DFT results

Compound; Space group; Case; Method; Result; experiment
monoclinic C3H9ClSi; P21/m; (100) plane strained biaxially by +3%; HSE06+D3; "calculated smallest direct gap 7.165 eV; energy relative to the unstrained cell 0.441 meV/atom; mean in-plane stress, positive in tension 0.414 GPa"; -
kyanite (Al2SiO5); P-1; -; evGW0@r2SCAN; calculated smallest direct gap 9.216 eV; band gap = 9.4 eV (kyanite, 300 K, normal-incidence specular reflectance)